A C atom (in C4H11O2Si; bonded to 2 H and 2 C) of the adsorbed product of the step O-Si(nPr)(OMe)2* + H2O → O-Si(nPr)(OH)(OMe)* + MeOH (earlier: Si(nPr)(OMe)3 binds at O-H and loses OMe as MeOH) on α-cristobalite SiO2(101) with 4.9 single silanols per nm² (coverage 0.61 per nm²) was studied in r2SCAN on r2SCAN+rVV10 geometries (remark: the product may have lower forms), where its ground-state Bader charge of C equals 0.13 e, its C Bader charge (core-hole state, incl. hole charge) equals -1.03 e and its adsorbate Bader electron gain in the core-hole state (overstates charge transfer) equals 0.06.